formula & space group & theory & N(E) within ~0.2 eV of E$_F$ [states/eV per atom] \\
\hline
Y$_4$ZrAl$_5$ & P4/mmm & DFT-r2SCAN & 0.534 \\